At the GGA-PBEsol level, SnH (P42/mmc) shows a V/N of 15.8 Å³/atom.
According to LAK, NiSi2 (No. 225) has an electronic DOS in a window of about ±0.2 eV centered on the Fermi energy of 0.270 states/eV per atom and an average Fermi velocity of 6.666 10⁵ m/s.
At the r²SCAN level, AuInSe2 (No. 156) (remark: doubtful: it includes the strain energy of another functional's geometry) shows a ΔE_f of -0.32 eV atom⁻¹.
According to Stillinger-Weber (force field), CdZn2Te3 (No. 8) (Cm order with 44% unlike pairs) has a V/N of 30.1 Å³/atom.